DFT results

formula & symmetry & theory & result \\
\hline
PbFe(SeO4)2 & C2/m & r2SCAN+U & nearest neighbours (Se–O) 1.63 Å; nearest neighbours (Fe–O) 2.03 Å; nearest neighbours (Pb–O) 2.58 Å \\
Pd₂HfGe & No. 63 & DFT-r2SCAN & quadrupole coupling size (Hf) 619 MHz; highest NQR line (Hf) 128 MHz; field gradient Vzz (Ge) -1.85 ×10²¹ V/m²; field gradient's asymmetry (Ge) 0.52; quadrupole coupling size (Ge) 8.78 MHz; highest NQR line (Ge) 1.43 MHz \\
CoPO₄ & No. 20 & r2SCAN+U & nearest neighbours (P–O) 1.53 Å; nearest neighbours (Co–O) 1.85 Å \\
TlUSbO6 & Imma & DFT-r2SCAN & electron effective mass 21.00 electron masses \\
La2Au3Al4Sb & P-4m2 & DFT-r2SCAN & states at the Fermi level per eV per atom of its element (La 5d) 0.61; states at the Fermi level per eV per atom of its element (La 4f) 0.10; states at the Fermi level per eV per atom of its element (Au 5d) 0.074; states at the Fermi level per eV per atom of its element (Al 3p) 0.27; states at the Fermi level per eV per atom of its element (Sb 5s) 0.059; states at the Fermi level per eV per atom of its element (Sb 5p) 0.21 \\
Ti₄ZnGa₃ & No. 69 & DFT-r2SCAN & mean interband ε2 from 800 to 2500 nm 27 \\
La₂FeZnN & No. 123 & DFT-r2SCAN & formation energy -0.68 eV per atom \\
HgCd3Br8 & R-3m & r2SCAN+rVV10 & distance to the next valence band 0.00 eV \\
K3U2ZrO9 & P3m1 & r2SCAN+U shifted to the HSE06 gap & onset of direct absorption at 1 per μm 4.42 eV; calculated onset above band gap 1.58 eV; onset of direct absorption at 10 per μm 4.48 eV; direct absorption at 589 nm 0.00 per μm; efficiency of an ideal solar cell 0.5 μm thick by direct absorption 0.2 % \\
CaLa₄Pt₄ & No. 87 & DFT-r2SCAN & plasma frequency 3.36 eV; rms Fermi velocity 4.22 ×10⁵ m/s; resistivity times mean free path 19.5 ×10⁻¹⁶ Ω m²; lowest plasma frequency 2.86 eV; highest plasma frequency 4.20 eV; resistivity times mean free path along best axis 12.6 ×10⁻¹⁶ Ω m² \\
Mg₁₄MnAl & No. 38 & DFT-r2SCAN & mean Bader charge (Mn) -3.27 e; mean Bader charge (Al) -3.26 e \\
Mn₆FeSnN₂ & No. 123 & DFT-r2SCAN & shear modulus 74.4 GPa; Young's modulus 186 GPa; Poisson ratio 0.25; density 6.86 g/cm³; hydrostatic bulk modulus 125 GPa; universal anisotropy index 0.02 \\
BaPdCuSi & No. 160 & DFT-r2SCAN & shear modulus 25.6 GPa; Young's modulus 68.1 GPa; Poisson ratio 0.33; density 6.28 g/cm³; hydrostatic bulk modulus 66.0 GPa; universal anisotropy index 2.1 \\
CsRbPdS₂ & No. 44 & r2SCAN+rVV10 shifted to the HSE06 gap & calculated onset above band gap 0.69 eV; onset of direct absorption at 10 per μm 3.35 eV; direct absorption at 589 nm 0.00 per μm; efficiency of an ideal solar cell 0.5 μm thick by direct absorption 4.6 % \\
TaWS₄ & No. 35 & r2SCAN+rVV10 & interband ε2 (3 eV) 8.1; interband ε2 (5 eV) 9.2 \\
TiTa₃In₂C₂ & No. 156 & DFT-r2SCAN & states at the Fermi level 0.37 per eV per atom \\
K₂PbTe₃O₁₂ & No. 166 & DFT-r2SCAN & mean Bader basin volume (K) 23.2 Å³; mean Bader basin volume (Pb) 13.5 Å³; mean Bader basin volume (Te) 8.4 Å³; mean Bader basin volume (O) 15.4 Å³ \\
Y₃Mg₃Pt₂Ag & No. 189 & DFT-r2SCAN & states at Fermi level with spin-orbit coupling 0.74 per eV per atom \\
LaRuGeO & No. 129 & r2SCAN+rVV10 & field gradient Vzz (La) 4.60 ×10²¹ V/m²; field gradient's asymmetry (La) 0.00; quadrupole coupling size (La) 22.9 MHz; highest NQR line (La) 4.91 MHz; field gradient Vzz (Ru) 8.57 ×10²¹ V/m²; field gradient's asymmetry (Ru) 0.00 \\
MgPtAg₂ & No. 123 & DFT-r2SCAN & states at Fermi level with spin-orbit coupling 0.24 per eV per atom \\
Ni₂Te₃ & No. 166 & r2SCAN+rVV10 & colour CIELAB (L*) 83; colour CIELAB (a*) -1; colour CIELAB (b*) 7; colour CIELAB (C*) 7 \\
MnRhBi₃ & No. 65 & r2SCAN+rVV10 & elastic constant (C11) 114 GPa; elastic constant (C12) 31.6 GPa; elastic constant (C13) 57.9 GPa; elastic constant (C22) 50.7 GPa; elastic constant (C23) 20.6 GPa; elastic constant (C33) 83.6 GPa \\
C36H30Br2MnO2P2 & P1 & r2SCAN+rVV10 shifted to the HSE06 gap & refractive index at long wavelengths 1.75; electronic permittivity 3.06; refractive index at 589 nm 1.79; birefringence at long wavelengths 0.071; birefringence at 589 nm 0.078; Abbe number 27 \\
CrZrNbO₆ & No. 102 & DFT-HSE06 & calculated band gap 3.65 eV \\
K₄PaU₃Se₈ & No. 166 & r2SCAN+rVV10 & calculated whole band gap of the insulating spin 2.80 eV \\
CaMg2(SO4)3 & P63/m & DFT-r2SCAN & mean Bader charge (Ca) 1.71 e; mean Bader charge (Mg) 1.79 e; mean Bader charge (S) 4.14 e; mean Bader charge (O) -1.48 e \\
K₂Cu₂ThS₄ & No. 12 & r2SCAN shifted to the HSE06 gap & calculated onset above band gap 0.47 eV; onset of direct absorption at 10 per μm 3.47 eV; direct absorption at 589 nm 0.24 per μm; efficiency of an ideal solar cell 0.5 μm thick by direct absorption 11.6 % \\
AgGaP₂S₆ & No. 5 & r2SCAN+rVV10 & electron mass (at 6° from the normal to the bc plane) 0.36 m_e; electron mass (along b) 0.40 m_e; electron mass (at 6° from c) 0.55 m_e \\
SrGa₂(SeO₃)₄ & No. 2 & DFT-r2SCAN & electron effective mass 3.00 electron masses \\
Mg₃(AsO₄)₂ & No. 14 & DFT-r2SCAN & bulk over shear modulus 1.84; longitudinal sound speed 6.06 km/s; transverse sound speed 3.40 km/s; mean sound speed 3.79 km/s; Debye temperature 477 K; minimum lattice thermal conductivity 1.3 W/(m K) \\
Ti₃NiZn₂ & No. 99 & DFT-r2SCAN & field gradient Vzz (Ni) -0.70 ×10²¹ V/m²; field gradient's asymmetry (Ni) 0.00; quadrupole coupling size (Ni) 2.72 MHz; highest NQR line (Ni) 1.36 MHz \\
La6SnSb5 & C2/m & r2SCAN+rVV10 & calculated band gap with spin-orbit coupling 0.00 eV \\